First-principles data

At the PBEsol level, the band of the bend of CH bonded to two C and Pt (mixed with the C-C stretch of CH bonded to two C and Pt; the highest in wavenumber of 4 such; one mode per cell) at the reacting site after the step Pt(MeCp)Me3 → Pt(MeCp)Me2* + Me* on clean Ir(111) (computational cell 1.0 nm² in area) (remark: not checked against measurements; other bonds also changed, which the equation doesn't show; the product may have lower forms) shows an out-of-plane IR intensity per cell of 0.0 km/mol.

At the HSE06 level, the (Mg_Al–Li_Al) defect complex in 2H-aluminium nitride (charge -1, spin 1, about Cs symmetry, nucleus: N with 3 Al at 1.90 to 1.91 Å and 1 Li at 2.23 Å, 3.48 Å from the atom with the most spin) shows an isotropic ¹⁴N hfcc of 10.4 MHz, a ¹⁴N dipolar HFCC A_dip (A∥ = A_iso + 2A_dip) of 17.6 MHz, a ¹⁴N nuclear quadrupole coupling constant of 5.59 MHz, an asymmetry parameter η of 0.02, a N↑ − N↓ in the atom's Voronoi cell of 0.761 electrons and a l = 0 projected spin population in the atom's PAW sphere of 0.017 electrons.

At the HSE06 level, Fe on Ga's site next to interstitial Li in wurtzite GaN [P63mc] (charge +1, spin 5/2, about Cs symmetry, nucleus: Ga with 4 N at 1.94 to 1.95 Å, 3.2 Å from the atom with the most spin, mean of 2 alike) (remark: the isotropic part lacks core polarization) shows a gallium-69 contact hyperfine constant of 6.29 MHz and an anisotropic part (A∥ − a_iso)/2 of the ⁶⁹Ga hyperfine interaction of 0.97 MHz.

According to HISS, Cl on O's site in amorphous Ga-Zn oxide (Ga:Zn = 2:1) (at an O site originally bonded to Ga at 1.83 Å, Ga at 1.84 Å, Zn at 2.02 Å) (remark: a learned potential made the glass; not checked against measurements; one site in one model; one of its charges may have a lower form; includes a lasting rearrangement of the glass) has a (+/-) defect level below the bottom of the conduction band of 0.24 eV.